Interstitial Ag in cubic Sc2O3 (Ia-3) was studied in hybrid DFT (HSE06) (remark: a further charge may be stable; a lower state may be missing; the guest may have taken a host atom's site; this method missed its lab check), where its lowest stable net charge equals -1 e.
Interstitial Mo in ScAl7N8 (Cm) (an ordered alloy) was studied in hybrid DFT (HSE06) (remark: a lower state may be missing; a charge may not be stable; a further charge may be stable; this method missed its lab check), where its lowest stable net charge equals -3 e.
Au incorporated on the Al sublattice (Au_Al) in YAl3N4 (#8) (ordered-alloy cell, site 2a, N coordination number 4, mean interatomic distance to these N atoms 1.96 Å) was studied in hybrid DFT (HSE06) (remark: a further charge may be stable), where its lowest stable net charge equals -2 e.
W incorporated on the In sublattice (W_In) in ordered In0.5Al0.5P (#115) was studied in DD-RSH-CAM, where its lowest stable net charge equals -1 e.
Within hybrid DFT (HSE06), interstitial Ta (Ta_i) in ordered Mg0.75Cd0.25Te (#215) (alloy with an ordered atomic arrangement) (remark: a lower state may be missing; this method missed its lab check) is found to have a lowest stable net charge of -1 e.
Interstitial Cr (Cr_i) in ordered Ga0.75Al0.25P (#215) (alloy with an ordered atomic arrangement) was studied in hybrid DFT (HSE06) (remark: a lower state may be missing; this method missed its lab check), where its lowest stable net charge equals 0.00 e.
Interstitial Al (Al_i) in hafnium oxide (HfO2) (#29) was studied in r²SCAN with HSE06 band edges (remark: a lower state may be missing; a further charge may be stable), where its lowest stable net charge equals -3 e.
Within DD-RSH-CAM, Cu incorporated on the Ge sublattice (Cu_Ge) in alpha-quartz germanium dioxide (#152) (remark: a further charge may be stable; this method missed its lab check) is found to have a lowest stable net charge of -2 e.
Within hybrid DFT (HSE06), As incorporated on the Al sublattice (As_Al) in ordered Ga0.5Al0.5Sb (#115) (alloy with an ordered atomic arrangement) is found to have a lowest stable net charge of 0.00 e.
Rh on Y's site in YAG (Y3Al5O12) (Ia-3d) was studied in DD-RSH-CAM (remark: the carriers may be the host's own; a charge may not be stable; a further charge may be stable), where its lowest stable net charge equals -3 e.
Within DD-RSH-CAM, Ta incorporated on the Al sublattice (Ta_Al) in ordered AlSb0.5As0.5 (#115) (alloy with an ordered atomic arrangement) is found to have a lowest stable net charge of 0.00 e.
La incorporated on the Bi sublattice (La_Bi) in orthorhombic strontium bismuth tantalate (#36) was studied in hybrid DFT (HSE06) (remark: a further charge may be stable), where its lowest stable net charge equals 0.00 e.
Within hybrid DFT (HSE06), Nb incorporated on the Mg sublattice (Nb_Mg) in normal spinel magnesium aluminate (remark: a charge may not be stable; the carriers may be the host's own; a further charge may be stable) is found to have a lowest stable net charge of -2 e.
Within hybrid DFT (HSE06), Ce incorporated on the B sublattice (Ce_B) in c-boron phosphide (remark: not checked against measurements) is found to have a lowest stable net charge of 0.00 e.
Within DD-RSH-CAM, Ir incorporated on the Cd sublattice (Ir_Cd) in cadmoselite (cadmium selenide) is found to have a lowest stable net charge of 0.00 e.